{"compound": "Ca2Ti3Ge4", "space_group": "P21/c", "method": "PBEsol", "bulk modulus K [GPa]": 93}
{"compound": "Mg₂Rh₂Al", "space_group": "I4/mmm, #139", "method": "r²SCAN", "shear modulus μ [GPa]": 74, "elastic modulus (E) [GPa]": 177}